| Formula | Symmetry | Case | Theory | Remark | Result |
|---|---|---|---|---|---|
| wurtzite Al₀.₆₇Sc₀.₃₃N(0001) film sandwiched between two W(110) electrodes under short-circuit boundary conditions | - | 8 cation planes thick, ordered alloy with zigzag chains of the rarer cation, bcc W strained to fit the film, abrupt single-domain model, with 2/3 N added for each outermost cation at its top interface, polarized away from the top interface | LDA on r2SCAN+rVV10 geometries | not checked against measurements; an electrode reconstructed; includes any change in the interface's reconstruction | nitrogen addition energy measured from the stoichiometric interface, with an uncorrected N₂ reference at 0 K -1.01 eV per N added |
| β-Ga₂O₃ | - | H at an interstitial site complexed with interstitial O, total spin moment of 1 μB in the +2 charge state and 0 μB in the +1 charge state | DD-r2SCAN | the pair isn't bound at some charges; such values missed their lab check | vertical emission energy for radiative capture of an electron by the defect in charge state +2 2.15 eV |
| In–O bond cleavage in the indium silicate cluster model [In(OH)₃–OSi(OH)₃]⁻ by aqueous H₃PO₄ | - | alternative path (not the lowest found) with the incoming ligand adding to the metal first, 3 extra explicit waters, 1 M etchant | PBE0-D3(BJ)/SMD//B3LYP-D4 | this method missed its lab check; a structure keeps a stray imaginary mode; the metal has fewer neighbors than in many solids, so may react far more easily than its film; the metal may hold too few waters; ωB97M-V's barriers on metals are below measured ones; forms with a further bridge, which can be much lower, were left out | activation free energy at 25 °C (largest rise from the reactants or any earlier minimum) 44.9 kJ/mol |
| *(CH₃)₂NNH₂ → *CH₃N(CH₂)NH₂ + *H over Co(0001) | - | - | harmonic transition-state theory on r2SCAN+rVV10//rev-vdW-DF2 | the same calculation in rev-vdW-DF2 missed its lab check on barriers | log10 k_fwd (s⁻¹) at 200 °C 4.7; log10 k_fwd (s⁻¹) at 300 °C 6.1; log10 k_fwd (s⁻¹) at 400 °C 7.1; 300 °C reverse rate constant per site at unit coverages, log10(k/s⁻¹) 4.1; log10 of the fraction of gas-phase collisions with the surface that lead to reaction at 300 °C 0.0 |
| Si–N scission of a water-solvated silicon nitride cluster (Si(NH₂)F₂-NHSiH₃) by H₃PO₄ in combination with the H₃O⁺ cation | - | 3 extra explicit H2O, [preassociated etchant] = 1 M, associative mechanism | ωB97M-V/C-PCM//B3LYP-D4 | this method missed its lab check | reactant-complex free energy at 25 °C, referenced to the free reactants 18.8 kJ/mol; ΔG(INT1, adduct) at 25 °C relative to separated reactants -25.7 kJ/mol; relative free energy of the second transition structure (H transfer) at 25 °C, with the sum of the isolated reactants set to zero -2.8 kJ/mol; Gibbs free energy of the second intermediate (adduct) relative to the separated reactants at 25 °C -45.2 kJ/mol; free energy of the Si–O bond-forming transition state TS3 relative to the isolated reactants at 25 °C -19.5 kJ/mol; ΔG(INT3, adduct) vs. separated reactants at 25 °C -67.6 kJ/mol |
| 4H-CSi | - | substitutional F on the C site complexed with a vacancy on the Si sublattice, 4H polytype, charge -2, C1 but nearly Cs symmetry, atom: the defect's F, with 1 Si as neighbours | RPBE at r2SCAN's lattice | - | Einstein frequency along the stiffest axis (all other atoms fixed) 570 cm^-1 |
| one Cl atom on free-standing monolayer h-BN with a six-atom pore (one ring) whose 6 edge atoms are each terminated by one H | - | at the saddle point for passage through the sheet | r2SCAN+rVV10 | - | sheet deformation energy 1.14 eV; M_tot (spin) 1 Bohr magnetons |
| Sr adatom on free-standing 1L 1H-TaS₂ with one top-face S atom exchanged for O | - | where the adatom comes to rest after approaching the upper face | rev-vdW-DF2 | the same calculation in r2SCAN+rVV10 missed its lab check | signed height from the midplane of the layer, positive above 3.10 Å |
| Li/Ga co-substituted ZnO in the layered hexagonal phase, kept flat, with cation-site fractions of 16.7% and 16.7%, respectively | - | fully relaxed, single Zn₃₂Li₈Ga₈O₄₈ SQS | DFT-r2SCAN | not checked against measurements | unit-cell edge length a 3.412 Å; c-axis length 4.368 Å |
| a free-standing (101) film of 8 cation layers cut from non-polar orthorhombic (Pbcn) Hf0.5Zr0.5O2 | - | indexed on a 4.9 × 5.7 × 5.2 Å cell, Hf and Zr in alternate planes, with 3 H2O taken up on each face per 41 Å² cell | r2SCAN+rVV10 | not checked against measurements | average surface M–O_2c bond length 2.00 Å; average Bader charge of 2-fold coordinated surface O -1.29 e; average surface M–O_3c bond length 2.11 Å; average Bader charge of 3-fold coordinated surface O -1.33 e; ⟨M–OH⟩ bond length for surface OH on 1 metal center 2.06 Å; average q_Bader of surface OH bound to 1 cation -0.69 e |
| tetragonal (P4mm) PbTiO₃(001) sandwiched between short-circuited Au(001) electrodes | - | 16 cation planes thick, TiO₂ bottom and PbO top terminations, fcc Au coherently strained to the film, atomically sharp monodomain model, upward polarization (toward the top interface) | HSE06 band edges on the r2SCAN+rVV10 line-up | this method missed its lab check; the electrode is strained by up to 5.7% | electron Schottky barrier height with polarization pointing away from the interface 1.66 eV; electron barrier Φe at the interface with positive bound polarization charge 0.85 eV; hole Schottky barrier height with polarization pointing away from the interface 1.23 eV; Φp (P pointing toward the interface) 2.05 eV |
| AlNi | Pm3̄m | Nb diffusion via vacancies, on the Ni sublattice, in a pair with one Ni vacancy | DFT-r2SCAN | not checked against measurements; an upper bound; activation energies built on it missed their lab check | 3D migration barrier 2.83 eV; maximum saddle-point energy of the dopant-moving jumps, with the lowest dopant–vacancy pair as zero 1.53 eV |
| a Ge vacancy near the interface of Al2O3 on Ge(001) | - | 3.3 Å into the Ge from interface 1, the upper (001) face of Ge against Al2O3, at a site bonded to 4 Ge | DFT-HSE06 | one site in one model; the defect moves or rebonds away from this site; its rebonding leaves an atom further out short of a bond; not converged with the cell's size; a charge may be bound only by the small cell; this method missed its lab check | ε(-1/-2) − E_VBM, Ge 0.48 eV; depth of the (-1/-2) transition level below the Ge conduction band edge 0.19 eV; trap energy ET − EV for the -1/-2 transition, with respect to the a-Al₂O₃ valence band 2.76 eV; energy from the -1/-2 transition level up to the amorphous Al₂O₃ CBM 2.68 eV |
| reaction Rh(CH2CHCH2)* → Rh* + CH2CHCH2* on Si-terminated MnP-type RhSi(011) (axes b < a < c) precovered with 15.2 Si per nm² | - | A = 1.58 nm² | harmonic transition-state theory on RPBE//rev-vdW-DF2 | the saddle has no imaginary mode on a rigid slab; the surface itself rearranges | log10 k_fwd (s⁻¹) at 200 °C 10.1; log10 k_fwd (s⁻¹) at 300 °C 10.6; log10 k_fwd (s⁻¹) at 400 °C 11.0; 300 °C reverse rate constant per site at unit coverages, log10(k/s⁻¹) 10.9 |
| (101)-oriented alpha-cristobalite SiO₂ with 4.9 Q3 Si-OH surface sites per nm² | - | band of the O-H stretch of hydrogen-bonded OH bonded to Hf and Si (one mode per cell) at the reacting site before the step O-HfBr3* + H → O-HfBr2* + HBr (earlier: HfBr4 binds at O-H and loses Br as HBr), simulation cell of 1.6 nm² | DFT-PBEsol | such values missed their lab check in r2SCAN+rVV10 | harmonic normal-mode frequency 3237 cm^-1 |
| cuprite Cu₂O | - | H at an interstitial site, spin-polarized, total moment 1 μB at charge state 0 and 0 μB at charge state -1, not the lowest-energy structure but a metastable one at charge state 0 | DFT-HSE06 | - | generalised configuration coordinate offset ΔQ between the 0 and -1 charge states 6.93 amu^½ Å; largest shift in atomic position between the relaxed 0 and -1 charge states 0.84 Å |